A Cu-on-Ag substitution in Ag₂S₃ (space group Fdd2, orthorhombic) (1 out of 12) was studied in B1WC, where its calculated widest gap in the density of states around EF equals 2.092 eV and its calculated energy gap between occupied and unoccupied states equals 2.092 eV. Within TM, CaScPt2Ga2 (space group P-3m1) is found to have a DOS near EF (about ±0.4 eV) of 0.583 states/eV per atom. Within r2SCAN+SOC, BaCaZn(100) (space group I4mm, tetragonal) (13.5 Å thick layer) is found to have a WF of 2.72 eV. Within DFT-PBEsol, CHfN₄Zr₄(010) (space group Imm2, orthorhombic) (6.8 Å thick layer) (remark: doubtful) is found to have a DOS near EF (about ±0.2 eV) of 0.223 states/eV per atom. MnNi₃Se₂Te₂ (space group Cmm2, orthorhombic) was studied in MS1 (remark: doubtful: it includes the strain energy of another functional's geometry), where its excess enthalpy over a mechanical mixture of P4̄3m MnNi₃Se₄ and P4̄3m MnNi₃Te₄ equals 24.08 meV per atom. Within DFT-r2SCAN, a neutral Sr vacancy defect (7-fold site) in In₂PSr₈ (space group P1̄, triclinic) (33-atom simulation cell) is found to have a max. displacement of host atoms of 0.279 Å. Mg₃Os₆Ta₂Ti (space group Cmmm, orthorhombic) was studied in LDA (VWN), where its DOS near EF (about ±0.4 eV) equals 0.742 states/eV per atom. Within DFT-r2SCAN, Cl₆CsRe(112̄0) (space group R3̄, rhombohedral) (14.0 Å thick layer) is found to have a WF of 6.44 eV. Within DFT-HSE06, Ba₄Bi₅Sn₂ (space group P2/m, monoclinic) is found to have a DOS near EF (about ±0.4 eV) of 0.379 states/eV per atom. Within r2SCAN+rVV10, a Co-on-Cr substitution (site 1 of 2) in Cr₂HfN₅Nb₂ (space group R3m, rhombohedral) (1 out of 8) (remark: doubtful: it includes the strain energy of another functional's geometry) is found to have a substitution energy E_sub of 0.81 eV. Ru₅Ta₂V(100) (space group Pbam, orthorhombic) (10.7 Å thick layer) was studied in DFT-PBEsol, where its surface energy σ equals 3.23 J/m2. Within DFT-r2SCAN, a Co-on-Rh substitution in BiF₆Rh (space group R3̄, rhombohedral) (1 out of 4) (remark: doubtful: the run may have ended in a false, metastable or unconverged electronic or spin state) is found to have a calculated widest gap in the density of states around EF of 1.007 eV and a calculated energy gap between occupied and unoccupied states of 0.000 eV. Within DFT-HSE06, a neutral Y vacancy defect (site 2 of 2) in Al₂CuMgPd₂Y₃ (space group Amm2, orthorhombic) (supercell size: 36 atoms, reference: pure elements) (remark: doubtful: it includes the strain energy of another functional's geometry) is found to have a formation energy of 3.19 eV. Within DFT-HSE06, a neutral N vacancy defect in N₂S₂SeY₄ (space group C2/m, monoclinic) (supercell size: 27 atoms, reference: pure elements) (remark: doubtful: it includes the strain energy of another functional's geometry) is found to have a formation energy of 3.68 eV. Within HSE12s, rubidium hydrogen sulfide(112̄0) (space group R3m, rhombohedral) (10.3 Å thick layer) is found to have a calculated Eg^dir of 3.925 eV. Within HSE12, BaHfP₂(112̄0) (space group R3̄m, rhombohedral) (3.9 Å thick layer) is found to have a calculated electronic band gap of 1.99 eV. Co3N (space group P6322) was studied in r2SCAN+rVV10, where its DOS near EF (about ±0.4 eV) equals 0.993 states/eV per atom, its spin polarization near the Fermi level equals -66.66 % and its largest on-site spin moment equals 1.314 μB. Within HISS, a Mg-on-In substitution in Au₅InMn (space group P4/mmm, tetragonal) (1 out of 4) is found to have a DOS near EF (about ±0.4 eV) of 0.269 states/eV per atom, a spin polarization near the Fermi level of -4.31 %, a cell spin magnetic moment of 19.28 μB and a largest on-site spin moment of 4.664 μB. Within HISS, C₄In₂P₂ScTi₇ (space group Aem2, orthorhombic) (dopants on mutually distant sites) is found to have a DOS near EF (about ±0.4 eV) of 0.350 states/eV per atom. Within BEEF-vdW, the (100) surface of Ca2Pt2In (space group C2/c) (14.5 Å film) is found to have a WF of 3.47 eV. The (110) surface of Sc5MnCu4 (space group P4/mmm) (6.7 Å film) was studied in r2SCAN+rVV10, where its WF equals 3.57 eV. A P-on-S substitution (site 3 of 5) in a sheet of Mo₃S₅Te (1 out of 15) was studied in DFT-HSE06, where its calculated widest gap in the density of states around EF equals 1.198 eV, its calculated energy gap between occupied and unoccupied states equals 0.721 eV, its cell spin magnetic moment equals 1 μB and its largest on-site spin moment equals 0.155 μB. Within DFT-r2SCAN, Ni₂Se₃(101̄1) (space group R3̄c, rhombohedral) (10.0 Å thick layer) is found to have a WF of 5.40 eV. Within DFT-HSE06, the (11-20) surface of BaVF6 (space group R-3m) (7.4 Å film) is found to have a net spin moment of 0.12 μ_B/atom.